formula  symmetry  case  method  remark  result
amorphous In-Zn oxide (In:Zn = 1:5)  -  O atom (bonded to 1 In and 3 Zn; 3.02 Å from the defect) at an O vacancy holding one H (charge +1; as H on metal; the missing O was bonded to 2 In and 2 Zn; nearest metals Zn at 2.0 Å, Zn at 2.0 Å, In at 2.2 Å, In at 2.9 Å and Zn at 3.2 Å)  DFT (r2SCAN)  such values missed their lab check; a learned potential made the glass  oxygen-17 quadrupolar coupling C_Q 2.46 MHz; electric field gradient asymmetry parameter 0.71
rutile SnO2  P42/mnm  Pd on Sn's site, charge -1, spin 1/2, about C2h symmetry, nucleus: O with 1 Pd at 2.04 Å and 2 Sn at 2.05 Å, 2.04 Å from the atom with the most spin, mean of 2 alike  PBEsol on HSE06 geometries  -  isotropic hyperfine interaction with the oxygen-17 nucleus -23.6 MHz; axial component of the ¹⁷O hyperfine tensor, (A∥ − A_iso)/2 -2.59 MHz; eQV_zz/h at the ¹⁷O nucleus 8.09 MHz; Voronoi spin population of the atom 0.015 electrons
Cu substituting for Ni at the (111) twin boundary in MnP-type NiSi  -  substituting for Ni 1.6 Å from the boundary plane, one solute atom per 1.14 nm²  DFT (r2SCAN)  not checked against measurements  energy of the segregated solute minus that of the solute on a substitutional site in bulk NiSi -0.54 eV
otherwise clean Si(001)-(2×1) with rebonded SB step edges  -  reaction Cl* + H* → HCl(g) (recombinative desorption) at the two atoms of the upper terrace's last dimer (Ge-Cl and Ge-H), surface supercell of 4.73 nm²  rev-vdW-DF2//r2SCAN+rVV10  not checked against measurements; a structure isn't fully relaxed; the steps were kept buckled, though a level form with spins is lower in some methods  energy change of reaction, final state = separated products 1.60 eV; reaction energy ΔE before by-product desorption, products adsorbed 1.41 eV; desorption energy E_des (gaseous product) 0.19 eV
amorphous InZnO_x (In/Zn = 1/2)  -  H atom (neighbours Zn at 1.63 Å (which has 3 O), Zn at 1.70 Å (3 O); nearest O at 2.48 and 2.68 Å) at an O vacancy holding one H (charge -1; as H on metal; the missing O was bonded to 5 Zn; nearest metals Zn at 1.8 Å, Zn at 1.9 Å, Zn at 2.1 Å, Zn at 2.2 Å and Zn at 2.3 Å)  DFT (r2SCAN)  such values missed their lab check, which had only other elements; a learned potential made the glass; it may ionize in a larger cell; metals trap two of the electrons, and in HSE06 such forms are almost never as stable as charge +1  ²H quadrupolar coupling constant (C_Q) 0.060 MHz; electric field gradient asymmetry parameter 0.60
amorphous indium gallium zinc oxide with an atomic ratio of In:Ga:Zn = 3:1:1  -  Zn atom (bonded to 5 O; to 3 O without the defect; 2.44 Å from the defect) at interstitial H (charge -1; as a hydroxyl; nearest metals Zn at 2.4 Å, Zn at 2.7 Å, In at 2.7 Å, In at 2.9 Å and In at 2.9 Å)  DFT (r2SCAN)  such values missed their lab check; a learned potential made the glass; metals trap two of the electrons, and in HSE06 such forms are almost never as stable as charge +1; includes a lasting rearrangement of the glass  ⁶⁷Zn NQCC (C_Q) -17.6 MHz; electric field gradient asymmetry parameter 0.70
an extra In atom in amorphous Zr2Al2O7  -  charge +3, Fermi level at mid-gap, mean over cells' lowest sites  DFT (r2SCAN)  not checked against measurements; a learned potential made the glass  solution energy referenced to bulk In 0.50 eV; incorporation energy relative to an isolated In atom -1.89 eV
GaN  -  F_N–Zn_Ga pair, charge +1, atom: Zn with 3 N at 1.94 to 1.95 Å and 1 F at 2.43 Å, part of the defect  PBEsol ΔSCF on r2SCAN geometries  such values missed their lab check, which had only other elements  Zn 2p core-level binding energy shift relative to substitutional Zn on the Ga site in charge state -1 1.50 eV
Ru(EtCp)2 adsorbed on fluorinated bixbyite In2O3(111), with 3.4 bridging F per nm²  -  associative (non-dissociative) adsorption at 0.56 nm⁻²  r2SCAN+rVV10  -  Bader charge on the adsorbate (net, positive for electron loss) 0.11 e; vacuum energy level shift on adsorption -0.71 eV
WOF₄(g) + 2 Al(CH₃)₃(g) → W(s) + 2 Al(CH₃)F₂(g) + CO(g) + 3 CH₄(g)  -  -  ωB97M-V with measured sublimation enthalpies  this method missed its lab check  reaction enthalpy ΔH at T = 298 K -4.38 eV
amorphous In-Zn oxide (In:Zn = 1:3)  -  Zn atom (bonded to 4 O at 1.92 to 1.99 Å) (the higher in coupling of 2 such), defect-free, quenched sample 6  r2SCAN with semicore states  such values missed their lab check; a learned potential made the glass  ⁶⁷Zn NQCC (C_Q) 19.4 MHz
individual Ge atom on the (0001) surface of Hf  -  -  RPBE  not checked against measurements; the slab's magnetism may be an artefact  Ead, free-atom reference (negative for exothermic adsorption) -4.148 eV
(101) surface of α-cristobalite SiO₂ with a single-silanol density of 4.9 nm⁻²  -  C atom (in C3H9O4Si; bonded to 3 H and Si) of the adsorbed product of the step O-SiMe2(OMe)* + O3 → O-SiMe(OMe)(OOOMe)* (earlier: SiMe2(OMe)2 binds at O-H and loses OMe as MeOH), areal coverage of 0.61 per square nanometer  HSE06 ΔSCF on r2SCAN+rVV10 geometries  not checked against measurements; the product may have lower forms  core-level C 1s binding-energy shift (relative to C bonded to 3 H and Si in gaseous SiMe2(OMe)2) 0.41 eV
adsorbate-free InP(001)-2×4 with mixed dimers  -  reaction H2Se(g) → SeH* + H* (dissociative adsorption; SeH goes to the In atom and H to the P atom) at the two atoms of one dimer (bare In and bare P), simulation cell of area 2.77 nm²  r2SCAN+rVV10  charges from the smooth valence density  net charge on the reacting In atom from Bader analysis of the transition state 0.49 e; net charge on the reacting P atom from Bader analysis of the transition state -0.82 e; net charge on the reacting Se atom from Bader analysis of the transition state -0.12 e; net charge on the reacting H atom from Bader analysis of the transition state 0.10 e
splitting of adsorbed HCN into adsorbed CH and one N adatom on the Si-terminated (112) face of tetragonal WSi₂ precovered with nitrogen at an areal density of 12.1 atoms/nm²  -  A = 1.24 nm²  RPBE//rev-vdW-DF2  not checked against measurements; the surface itself rearranges; the layer rearranges into a lower form than its reference; the layer rearranges into a higher form than its reference, and a lower one may exist; the layer has a lower arrangement that the search missed; may include a further rebuilding of the surface  surface reaction energy ΔE, each adsorbate in its own cell 0.09 eV
NH₃-assisted hydrolysis of the Si–N bond in the silicon oxynitride cluster model Si(OSiH₃)₃-NHSiH₃ in aqueous solution  -  3 additional explicit water molecules, 1 M etchant, associative mechanism  ωB97M-V/SMD//B3LYP-D4  this method missed its lab check; ωB97M-V's Si-N barriers are far below those from measured etch rates  maximum Gibbs energy rise from the reactants or any minimum to a later transition state at 25 °C 61.1 kJ mol⁻¹; log10(k_Eyring/s⁻¹) per bond at 25 °C with 1 mol/L etchant 2.1; common logarithm of the per-bond second-order rate constant k2 in L mol⁻¹ s⁻¹ (Eyring theory, 25 °C, infinite dilution) 2.1
cation-anion co-doped m-ZrO₂ (P21/c), Al on 6.25% of cation sites, Cl on 3.12% of anion sites  -  0 GPa, Zr₃₀Al₂O₆₂Cl₂ quasirandom supercell, single configuration  hybrid DFT (HSE06)  not checked against measurements  shortest pseudocubic lattice parameter 5.159 Å; intermediate-length cell edge in the pseudocubic setting 5.159 Å; maximum pseudocubic lattice parameter 5.385 Å
amorphous Ga₂O₃  -  O atom (neighbours Ga at 1.83 Å (which has 4 O), Ga at 1.89 Å (4 O), Ga at 1.98 Å (5 O); 2.41 Å from the defect) at interstitial H (charge -1; as H on metal; nearest metals Ga at 1.6 Å, Ga at 1.8 Å, Ga at 3.3 Å, Ga at 3.3 Å and Ga at 3.4 Å)  DFT (r2SCAN)  not checked against measurements; a learned potential made the glass; usually not the lowest form at this charge; without the cell's charged background, about 0.2 eV higher per unit of positive charge; with the core hole its sign may differ  initial-state O 1s core-level binding energy shift relative to the O average in the defect-free film -0.30 eV; change in the atom's initial-state O 1s binding energy on introducing the defect -0.75 eV
InGaZnO₄  No. 10  Mg_Zn–N_O pair, ordered cation arrangement, at the O site with 2 Ga and 2 Zn nearest neighbours, mean distance 1.99 Å, net magnetization 2 μB in charge state +3 and 1 μB in charge state +2, metastable structure in charge state +3  hybrid DFT (HSE06)  one charge is never the lowest (negative U); the pair isn't bound at some charges; from an extrapolated curve; such barriers missed their lab check, and real ones can be far lower  classical barrier for electron capture at charge state +3 (configuration-coordinate diagram) 0.08 eV
HfS2 (P-3m1) with Nb on 2.08% of the Hf sites (3.1×10²⁰ cm⁻³)  -  bulk layered crystal, periodic array of neutral dopants, at the undoped r2SCAN+rVV10 lattice, site symmetry 2/m, no spin-orbit coupling  r2SCAN on r2SCAN+rVV10 geometries  not checked against measurements; another form is close in energy, and other methods may prefer it  calculated mean energy of the second-lowest majority-spin in-gap impurity band relative to the VBM 1.24 eV; calculated second-lowest majority-spin gap impurity band minimum relative to the VBM 1.10 eV; calculated upper edge of the second-lowest majority-spin in-gap impurity band relative to the VBM 1.34 eV; electron occupancy of the next-to-lowest majority-spin impurity band in the gap 0.0 %; localisation on Nb of the next-to-lowest majority-spin impurity band in the gap 53 %; proportion of the second-lowest in-gap impurity band localised on the neighbours of Nb (majority spin) 14 %
CH3 adsorbed on Mo(110) precovered with 12.5 CO per nm²  -  1.12 nm² cell  optB88-vdW//rev-vdW-DF2  the same calculation in rev-vdW-DF2 missed its lab check on clean surfaces  adsorption energy E_ads (negative = bound) -1.21 eV; E_ads − E_ads(clean surface), positive if weaker 1.37 eV
aminated monoclinic HfO2(001), with 3.8 bridging NH2 and 3.8 bridging OH per nm²  -  band of the rock of NH2 bonded to two Hf (one mode per cell) at the reacting site after the step N-H* + MoO2Cl2 → N-MoO2Cl* + HCl, 1.1 nm² cell  r2SCAN+rVV10  the product may have lower forms  relative weight of the specified vibration in the band 64 %
ordered ZnSe₀.₂₅S₀.₇₅  No. 215  Siᵢ, atomically ordered alloy  r2SCAN with HSE06 band edges  a lower state may be missing; a charge may not be stable  lowest thermodynamically stable charge state -2 e
V_O–2H complex near the interface of a-HfO₂ on a-SiO₂  -  5.5 Å into the a-SiO₂ from interface 1  hybrid DFT (HSE06)  one site in one model; a metastable level; this method missed its lab check  (+1/0) charge transition level above the a-HfO₂ VBM 0.56 eV
the aqueous cleavage of the Ge-Ge bond of Ge(OH)F2-GeH3 (a cluster model of germanium) by HF2⁻  -  3 further explicit waters, etchant at 1 mol/L, associative path  LC-ωPBE-D3(BJ)/SMD//B3LYP-D4  this method missed its lab check; no saddle was found, so a constrained structure stands in for it  G_rel of the 1st TS (forming Ge–F bond, 25 °C, zero at separated reactants) 29.3 kJ mol⁻¹
cyclo[C(CHCH)CH(O)CHCHCH]* + O* → cyclo[C(CHC)CH(O)CHCHCH]* + OH* on Rh(100)  -  -  r2SCAN+rVV10//rev-vdW-DF2  the same calculation in rev-vdW-DF2 missed its lab check  ΔE‡ from the separately adsorbed reactants 0.90 eV
reaction Ru(CH2CHCH2)2(cod)* → Ru(CH2CHCH2)(CH2CHCH)(cod)* + H* on Ru(0001) precovered with 7.5 NH per nm²  -  1.59 nm² cell, cod: 1,5-cyclooctadiene  rev-vdW-DF2  the layer has a lower arrangement that the search missed  C–H distance in the transition state, breaking bond 1.55 Å; rigid-slab imaginary frequency at the first-order saddle point, given as a positive number 784 1/cm; net adsorbate charge at the transition state from Bader analysis -0.43 e; change in forward activation energy on including zero-point energy -0.23 eV
cleavage of the Si–O bond in Si(OH)₃-OH by aqueous H₃PO₄  -  6 additional explicit water molecules, 1 M etchant, associative mechanism  ωB97M-V/C-PCM//B3LYP-D4  this method missed its lab check  ΔG of the product complex vs. separated reactants (25 °C) 19.6 kJ mol⁻¹
IrO₂  No. 136  In_Ir, element-rich limits at μi = μi(pure element) or where a vacancy formation energy reaches zero, other compounds neglected  DFT (r2SCAN)  not checked against measurements  In impurity formation energy in the Ir-rich limit, referenced to bulk In -1.47 eV; In impurity formation energy in the O-rich limit, referenced to bulk In -4.33 eV
Ni(CO)₃(ads) on NiSi₂(111) with Si termination and a precoverage of 15.6 Si/nm²  -  A = 1.15 nm²  RPBE//rev-vdW-DF2  the same calculation in rev-vdW-DF2 missed its lab check on clean surfaces; it binds differently on the clean surface  E_ads − E_ads(clean surface), positive if weaker -0.01 eV
amorphous indium gallium zinc oxide with an atomic ratio of In:Ga:Zn = 1:4:1  -  O atom (bonded to 1 Ga and 2 Zn; 3.69 Å from the defect) at an O vacancy holding two H (charge +2; as one H on metal and a hydroxyl; the missing O was bonded to 3 Ga and 1 Zn; nearest metals Ga at 1.8 Å, Ga at 2.0 Å, Ga at 2.4 Å, Zn at 2.7 Å and Ga at 3.5 Å)  DFT (r2SCAN)  not checked against measurements; a learned potential made the glass; without the cell's charged background, about 0.2 eV higher per unit of positive charge; with the core hole its sign may differ  initial-state O 1s core-level binding energy shift relative to the O average in the defect-free film -0.62 eV; change in the atom's initial-state O 1s binding energy on introducing the defect 0.06 eV
ZnTe  F-43m  interstitial As, in the growth that favours it most, with chemical potentials relative to the elements of 0 eV for As  r2SCAN+rVV10 with HSE06 band edges  a lower state may be missing; an unsure finite-size correction; not checked against measurements  ΔEf(q = +3) with the Fermi energy at the VBM 2.21 eV